| Formula | Space group | Case | measured | Functional | Remark | Result |
|---|---|---|---|---|---|---|
| Sn6Ge9Si | No. 8 | neutral germanium vacancy (site 9 of 9), 32-atom simulation cell | - | PBEsol | doubtful: it relaxed to a cell whose proportions differ from the given one's by over 8% | density of states within about 0.4 eV of the Fermi level 0.249 states/eV per atom |
| TiVSi4 | No. 12 | - | - | HSE12 | - | density of states within about 0.4 eV of the Fermi level 0.266 states/eV per atom |
| ZnMoN2(11-20) surface | No. 186 | slab thickness = 5.8 Å | - | HSE06 | - | theoretical band gap 0.52 eV |
| Te | No. 5 | - | Te (hexagonal (trigonal symmetry), P3121): density = 6.24 g/cm³ (298 K) | r²SCAN+D3(BJ) | - | density 6.165 g/cm³; mean distance to the nearest neighbour 2.844 Å; mean distance from Te to its 2 nearest neighbours 2.844 Å |
| SnZrO3 | No. 148 | isolated sheet, 3 monolayers | - | r2SCAN | - | ionization energy 5.13 eV |
| IrNiCuAl(110) surface | No. 216 | slab thickness = 8.2 Å | - | HSE06 | - | density of states within about 0.2 eV of the Fermi level 0.363 states/eV per atom |
| CrSeI | P21/m | - | - | r²SCAN+SOC | doubtful | mean electron mass 1.54 m_e |
| MgZnS2 | No. 26 | substitutional gallium on the zinc site, 1/8 substitution | - | r2SCAN | - | lattice constant a 3.945 Å; lattice constant b 6.801 Å; lattice constant c 6.364 Å; mean distance from the doped site to its 4 nearest neighbours 2.485 Å; change in volume per atom 1.322 % |
| Ag12InSn2 | No. 87 | - | - | PET-OMat-S (machine-learned potential) | - | shear modulus (Hill average) 16.10 GPa; Young's modulus (Hill average) 45.22 GPa; elastic constant C11 94.82 GPa; elastic constant C12 64.77 GPa; elastic constant C13 76.40 GPa; elastic constant C33 88.06 GPa |
| Ga3Al2P3Sb2(100) surface | No. 44 | slab thickness = 8.1 Å | - | HISS | - | electron affinity 3.96 eV |
| CrAl5 | No. 15 | - | - | vdW-DF-cx | - | density of states within about 0.4 eV of the Fermi level 0.370 states/eV per atom |
| Mg2Y3Au2AgIn | Cm | - | - | r2SCAN | - | lattice constant a 7.688 Å; lattice constant b 13.18 Å; lattice constant c 4.056 Å |